cotunnite-type magnesium dihydride / RPA@r²SCAN / E − E_rutile 108.0 meV per atom